According to HSE06, Sr4Cd4SiGe3 (I4mm) has a formation energy from the elements of -0.4 eV per atom.
At the HSE06 level, NbRhPb (F-43m) shows a formation energy from the elements of -0.4 eV per atom.
According to MS-B86bl, ordered Ag5Si0.5Ge0.5 (Imm2) has a formation energy from the elements of 0.1 eV per atom.
At the HSE06 level, KNa2BN2 (I4/mmm) shows a formation energy from the elements of -0.5 eV per atom.